1. NiSi2, open [11-2] step on the (111) surface, fluorite structure, unreconstructed, terrace ending in a whole Si-Ni-Si layer, one layer high, from the vicinal (597) surface with terraces 13.3 Å wide, third lowest-energy edge termination in PBEsol at midway chemical potentials, whose least coordinated atom is Ni with 4 neighbours, with 1 fewer Si atom per period than the crystal and its terraces would have, mean over the Si atoms with 7 neighbours within 2.80 Å: DFT (PBEsol) outward relaxation perpendicular to the vicinal surface relative to the bulk-terminated position -0.03 Å, average bond length change relative to bulk -0.7 %
2. Pca2₁ HfO2 with 12.5% Ce on the cation sites, (001) film at -2% biaxial strain, one quasi-random Hf28Ce4O64 cell, lowest unconstrained path found for polarization reversal in 32 formula units: DFT-LDA (remark: not checked against measurements) ferroelectric switching barrier 45.3 meV per formula unit
3. Si at the coincidence-site interface formed by joining Rh(111) to Ti(0001), one solute atom per 1.00 nm², matched at 16:13 surface cells, rotated by 13.9°, Ti strained by 1.6% and 1.6%: DFT (PBEsol) (remark: not checked against measurements; an idealized interface, with no sites tried inside the Ti; a lower structure may exist) impurity segregation energy from substitutional solution in bulk rhodium, energetically most favourable site (negative if bound) 0.02 eV
4. amorphous In-Ga mixed oxide with a molar In-to-Ga ratio of 2:1, O atom (bonded to 2 In and 1 Ga; 2.53 Å from the defect) at an O vacancy (charge 0; the missing O was bonded to 4 In; nearest metals In at 1.8 Å, In at 1.9 Å, In at 2.4 Å, In at 2.5 Å and Ga at 3.5 Å): DFT (r2SCAN) (remark: such values missed their lab check; a learned potential made the glass) ¹⁷O C_Q 3.71 MHz, ηQ 0.13
5. gas-phase dissociative electron attachment e⁻ + BMe2(Me-amd) → BMe(Me-amd)⁻ + CH3, Me-amd: N,N'-dimethylacetamidinato: r²SCAN-D4//ωB97X-D3(BJ) (remark: not checked against measurements) Eth (thermochemical, 0 K) 3.15 eV
6. amorphous In-Zn oxide (In:Zn = 5:1), In atom (with a share of the trapped electrons; neighbours O at 2.20, 2.21, 2.23, 2.25 and 2.25 Å; nearest metal In at 2.78 Å; 2.31 Å from the defect) at interstitial H (charge -1; as a hydroxyl; nearest metals Zn at 2.2 Å, In at 2.3 Å, In at 2.6 Å, In at 2.8 Å and In at 3.4 Å): DFT (r2SCAN) (remark: such values missed their lab check, which had only other elements; a learned potential made the glass; it may ionize in a larger cell; metals trap two of the electrons, and in HSE06 such forms are almost never as stable as charge +1) ¹¹⁵In nuclear quadrupole coupling constant (C_Q) 196 MHz, ηQ 0.10
7. Mo((CH3)3CN)2(N(CH3)2)2 adsorbed on Si-terminated tetragonal MoSi2(112) precovered with 1.8 (CH3)3CN per nm², 1.65 nm² cell: RPBE//rev-vdW-DF2 (remark: the same calculation in rev-vdW-DF2 missed its lab check on clean surfaces; the surface itself rearranges) adsorbate binding energy (negative = attractive) 2.70 eV, adsorption energy relative to that on the clean surface (positive = destabilized) 2.76 eV
8. clean C54 TiSi2(001) surface, Si atom (in CH3Cl2Si; bonded to C and 2 Cl, and to Si of the surface) of reacted SiMeCl3 (split into CH3Cl2Si (on Si and Ti) and Cl (on Ti)), coverage 0.64 per nm²: PBEsol ΔSCF on r²SCAN+rVV10 geometries (remark: not checked against measurements; the thin slab distorts; the surface is metastable, as it has a lower form; other products may be lower) core-level Si 2p3/2 binding-energy shift (relative to Si bonded to C and 3 Cl in gaseous SiMeCl3, after adding the adsorbate-free surface's work function) -3.52 eV
9. clean GaAs(110) surface under −3.0% in-plane strain, neutral Sb atom on As's site, 1.27 nm² cell: r²SCAN+rVV10 (remark: this method missed its lab check) ΔE_seg from layer 6 to the surface layer, negative when the atom prefers the surface layer -0.50 eV, segregation energy, 6th atomic layer → 2nd atomic layer (negative = favourable) -0.10 eV, segregation energy from the 6th to the 3rd atomic layer, negative if favorable -0.11 eV, ΔE(6→4), negative when favorable -0.01 eV
10. gas-phase dissociative electron attachment e⁻ + PtMe3(NH2) → PtMe3⁻ + NH2: CCSD(T)//ωB97X-D3(BJ) (remark: not checked against measurements) Eth (thermochemical, 0 K) 0.56 eV
11. first transition state in the aqueous cleavage of the Hf-N bond of Hf(OH)3-NHHf(OH)3 (a cluster model of the oxidised surface of a nitride of Hf) by HF with H3O⁺, 3 further explicit waters, etchant at 1 mol/L, its parts already together, a path on which the metal first binds the new group; at this point: Hf-F forms: ωB97M-V/SMD//B3LYP-D4 Hf-N Wiberg bond order (bond to the leaving group) 0.55
12. monoclinic HfO2, vanadium atom occupying a hafnium lattice site, charge 0, spin 1/2, about C1 symmetry, nucleus: O with 1 V at 1.95 Å and 2 Hf at 2.05 to 2.06 Å, 1.95 Å from the atom with the most spin: hybrid DFT (HSE06) principal component of A(¹⁷O) with the smallest absolute value -3.65 MHz, intermediate-magnitude principal value of the ¹⁷O hyperfine tensor 4.63 MHz, principal component of A(¹⁷O) with the largest absolute value 8.76 MHz, A_iso^core(¹⁷O) -1.21 MHz